Simulation summary

r2SCAN molecular dynamics predicts that the recoil ejection of Hf from the surface of rearranged form of bare monoclinic HfO2(001), then modified (added HCl: 0.9 per nm²) (kick along the outward normal to the Hf atom, which has 5 Hf-O and 1 Hf-Cl bonds to the surface and lies 1.97 Å below the highest atom, 1.06 nm² cell at 0 K, one trajectory after a recoil of 17.58 eV, the departing fragment being the kicked atoms with any ligands that hung on them, less any that have broken away) (remark: may be off, as the trajectory didn't conserve energy well) has a force opposing the fragment's departure at 112.3 fs of 5.14 eV/Å, a force opposing the fragment's departure at 145.3 fs of 1.70 eV/Å, a force opposing the fragment's departure at 182.8 fs of 1.28 eV/Å and a force opposing the fragment's departure at 224.8 fs of 0.21 eV/Å. r2SCAN molecular dynamics predicts that the recoil ejection of InBr from the surface of reconstructed OH-terminated amorphous InGaZnO$_{4}$ surface after OH-to-Br exchange at 6.9 nm⁻² (kick along the outward normal to the group InBr as a whole, which has 3 In-O and 2 In-Br bonds to the surface and whose In lies 1.83 Å below the highest atom, 1.16 nm² cell at 0 K, one trajectory after a recoil of 8.896 eV, the departing fragment being the kicked atoms with any ligands that hung on them, less any that have broken away) (remark: a learned potential made the glass) has a force opposing the fragment's departure at 197.04 fs of 0.48 eV/Å, a force opposing the fragment's departure at 248.04 fs of 0.49 eV/Å, a force opposing the fragment's departure at 305.03 fs of 0.58 eV/Å, a force opposing the fragment's departure at 374.03 fs of -0.61 eV/Å and a force opposing the fragment's departure at 437.03 fs of 0.54 eV/Å.